DFT results

TiSn2O6 in P42/mnm by r²SCAN+U+rVV10 -> density 6.13 g/cm³, energy above competing phases 26 meV/atom
tricesium monoxide in P6$_{3}$/mcm by rev-vdW-DF2 -> density 2.99 g/cm³, energy above competing phases -8 meV/atom, states at Fermi level 0.50 per eV per atom
Nd2CoPtO6 in #14 by r²SCAN+U -> density 8.62 g/cm³, energy above competing phases -30 meV/atom
YRhGe2 in Cmcm by r²SCAN -> density 7.31 g/cm³, energy above competing phases 56 meV/atom, cohesive energy 5.17 eV/atom, states at Fermi level 0.38 per eV per atom
Ni$_{3}$RhY$_{2}$ in R-3m by r²SCAN -> density 8.05 g/cm³, energy above competing phases 36 meV/atom, cohesive energy 5.09 eV/atom, states at Fermi level 0.98 per eV per atom
Ca$_{2}$IrP$_{2}$Pd in Pmc2$_{1}$ by r²SCAN -> density 6.22 g/cm³, energy above competing phases 58 meV/atom, cohesive energy 4.77 eV/atom, states at Fermi level 0.62 per eV per atom
YCoSi2 in Cmcm by r²SCAN -> density 5.26 g/cm³, states at Fermi level 0.44 per eV per atom
CdCu$_{2}$Se$_{4}$Si in I-42m by r²SCAN -> density 5.41 g/cm³, energy above competing phases -2 meV/atom, cohesive energy 3.43 eV/atom
Li2TeCl6 in P-31m by r²SCAN+rVV10 -> density 2.97 g/cm³, energy above competing phases 49 meV/atom, cohesive energy 2.86 eV/atom
C$_{3}$Hf$_{4}$ in R-3m by r²SCAN -> density 12.51 g/cm³, energy above competing phases 35 meV/atom, states at Fermi level 0.379 per eV per atom
InLiMg$_{2}$Te$_{4}$ in I-42m by r²SCAN+rVV10 -> density 4.27 g/cm³, energy above competing phases 3 meV/atom, cohesive energy 3.12 eV/atom
Mo7Tc in P4/mmm by r²SCAN -> density 10.32 g/cm³, energy above competing phases 19 meV/atom, cohesive energy 5.69 eV/atom, states at Fermi level 0.73 per eV per atom
PdSe$_{6}$Ti$_{3}$ in R-3 by r²SCAN+rVV10 -> density 5.92 g/cm³, energy above competing phases 4 meV/atom, cohesive energy 4.72 eV/atom, states at Fermi level 0.32 per eV per atom
Ga$_{4}$Sb$_{2}$SeSn in I-42m by r²SCAN -> density 5.36 g/cm³, energy above competing phases 44 meV/atom, cohesive energy 3.03 eV/atom
TiAl3-type Ga$_{3}$Ta by r²SCAN -> density 10.41 g/cm³, energy above competing phases 5 meV/atom, cohesive energy 4.32 eV/atom, states at Fermi level 0.16 per eV per atom
PbCrO4 in P21/c by r²SCAN -> density 6.09 g/cm³, energy above competing phases -94 meV/atom, cohesive energy 4.69 eV/atom; vs measured: density 6 g/cm³ (crocoite, specific gravity), cohesive energy 2519.2 kJ/mol (standard enthalpy of atomisation at 298 K)